Calculated properties

With DFT (r2SCAN), we obtain for Zn7Ba3O10 (space group Pmmm, no. 47) a static εr of 28.2.